Computed values

DFT-PBEsol predicts that ordered Sn$_{0.5}$Si$_{0.5}$O$_{2}$ [Cmmm] has a θ$_{D}$ from elastic constants of 721.6 K.
DFT-r2SCAN predicts that CuAgHgSnSe$_{2}$Te$_{2}$ [C2] ((010) biaxial strain, ε = -0.8%) has a cell parameter a of 8.676 Å, a unit-cell parameter b of 12.19 Å, a cell length c of 6.141 Å, a density of 6.466 g cm⁻³, a mean nearest-neighbor separation of 2.546 Å and a shortest bond length from Sn to its first coordination sphere of 2.604 Å.
PET-MAD-S 1.6 (machine-learned potential) gives SrAgSi$_{3}$ [I4mm] ((110) biaxial strain, ε = +1.2%) a mean atomic volume of 19.9 Å³/atom.
PET-OMAD-S (machine-learned potential) predicts that YO$_{2}$ [P$\bar{1}$] (remark: without LO-TO splitting) has a highest phonon wavenumber at q = 0 (without LO–TO splitting) of 1010 cm⁻¹.
DFT-PBEsol gives ordered SrTi$_{0.5}$Zr$_{0.5}$O$_{3}$ [C2/m] a static ε$_{r}$ of 80.0.
DFT-r2SCAN gives K2ScSbTe3S [Pm] (+2.4% uniaxial strain along [001]) (remark: without LO-TO splitting) a highest phonon wavenumber at q = 0 (without LO–TO splitting) of 248 cm⁻¹.
Measurements on WO3 (P21/c) find a smallest direct gap of 3.5 eV (direct optical gap, photoelectrochemical). DFT-HSE06 predicts that beta-tungstia [Pbcn] (remark: doubtful: two programs disagree under PBEsol) has a calculated E$_{g}$^dir of 2.742 eV.
PET-OMAD-S+D3(BJ) (machine-learned potential) predicts that Cs$_{2}$LiAlCl$_{6}$ [Fm$\bar{3}$m] ((111) biaxial strain, ε = +1.5%) (remark: without LO-TO splitting) has a highest phonon wavenumber at q = 0 (without LO–TO splitting) of 341 cm⁻¹.
DFT-PBEsol predicts that LiInO$_{2}$ (lithium indate) [R3m] has a min. optical phonon freq. at Γ (imag. as negative) of -57.27 cm⁻¹, a direction-averaged optical dielectric constant of 4.061, a direction-averaged n(0) of 2.015 and an extraordinary minus ordinary refractive index of -0.192.
DFT-HSE06 predicts that Si$_{3}$GeSn$_{2}$ [Imm2] has a calculated bandgap of 0.43 eV.
DFT-HSE06 predicts that ordered HgMnS$_{1.5}$Te$_{0.5}$ [Pm] has a formation enthalpy of -0.51 eV atom⁻¹.
PET-MAD-S 1.6 (machine-learned potential) gives InGaCdO4 [R3m] a min. optical phonon freq. at Γ (imag. as negative) of 68.81 cm⁻¹.
DFT-HSE06 predicts that Sr$_{2}$NbO$_{4}$ [I4/mmm] has a C$_{33}$ of 242.8 GPa, a C$_{44}$ of 56.93 GPa, an isotropic Poisson ratio (VRH) of 0.306, a v$_{L}$ (polycrystal) of 6.321 km s⁻¹, a polycrystalline transverse sound velocity of 3.341 km s⁻¹ and a θ$_{D}$ from elastic constants of 456.0 K.
evGW0@r2SCAN gives MgHg$_{2}$Te$_{3}$ [Imm2] (at a pressure of 6 GPa) a calculated E$_{g}$^dir of 1.568 eV.
DFT-PBEsol gives In5P3AsSb [Cm] (remark: without LO-TO splitting) a highest phonon wavenumber at q = 0 (without LO–TO splitting) of 320 cm⁻¹.
DFT-r2SCAN predicts that ordered Mg$_{0.2}$Cd$_{0.8}$S$_{0.4}$Se$_{0.6}$ [Imm2] ((001) biaxial strain, ε = -1.5%) has a cell parameter a of 4.175 Å, a unit-cell parameter b of 4.183 Å, a cell length c of 30.48 Å, a density of 4.834 g cm⁻³, a mean nearest-neighbor separation of 2.562 Å and a shortest bond length from Cd to its first coordination sphere of 2.549 Å.